Calculated properties

A neutral Pb vacancy (site 1 of 2) in PbSnO2 in Pmm2 (24-atom cell, from the pure elements) was studied in LDA (remark: doubtful: it includes the strain energy of another functional's geometry), where its ΔEf equals 2.62 eV.
A neutral calcium monovacancy in collapsed tetragonal CaFe2As2 (25-atom cell, from the pure elements) was studied in PBE (remark: doubtful: it includes the strain energy of another functional's geometry), where its ΔEf equals 2.56 eV.
Within PBEsol, a neutral palladium monovacancy in Heusler LiPd2Ga in Fm-3m, no. 225 (32-atom cell, from the pure elements) is found to have a ΔEf of 1.48 eV.
A neutral S vacancy in NaCrSSe in R3m (28-atom cell, from the pure elements) was studied in PBE, where its ΔEf equals 3.09 eV.
Within r2SCAN, a neutral Bi interstitial in CaZnBiF in P4/nmm (32-atom cell, from the pure elements) (remark: doubtful) is found to have a ΔEf of 3.32 eV.
Within PBE, a neutral barium monovacancy in Ba2TiSnO6 in Fm-3m, no. 225 (30-atom cell, from the pure elements) (remark: doubtful: it includes the strain energy of another functional's geometry) is found to have a ΔEf of 8.35 eV.
A neutral magnesium monovacancy in ordered Mg0.25Zn0.75O in Amm2, no. 38 (32-atom cell, from the pure elements) was studied in PBEsol, where its ΔEf equals 8.14 eV.
Within r²SCAN+rVV10, a neutral molybdenum-on-niobium antisite in NbMoSe4 in P-6m2, no. 187 (24-atom cell, from the pure elements) (remark: doubtful: it includes the strain energy of another functional's geometry) is found to have a ΔEf of 0.60 eV.
A neutral arsenic monovacancy (site 2 of 3) in ordered In0.75Ga0.25P0.25As0.75 in Pm, no. 6 (32-atom cell, from the pure elements) was studied in SevenNet-0 (machine-learned potential), where its ΔEf equals 2.04 eV.
A neutral oxygen monovacancy (next to 1 Hf and 1 Zr) in ordered Hf0.75Zr0.25O2 in P-42m, no. 111 (48-atom cell, from the pure elements) was studied in r2SCAN, where its ΔEf equals 6.31 eV.
Within MACE-MPA-0 (machine-learned potential), a neutral Ti vacancy in TiB in Pnma (32-atom cell, Ti-rich) is found to have a ΔEf of 4.21 eV.
A neutral palladium-on-germanium antisite in PdNiGe in P4/nmm, no. 129 (24-atom cell, from the pure elements) was studied in PW91 (remark: doubtful: it includes the strain energy of another functional's geometry), where its ΔEf equals 2.29 eV.